DFT results

B3PW91 gives La<sub>3</sub>Ba<sub>3</sub>AsP<sub>2</sub>Se<sub>3</sub> (No. 8) a mixing energy relative to BaLaPSe and BaLaAsSe in the R3m structure of 0.663 meV per atom.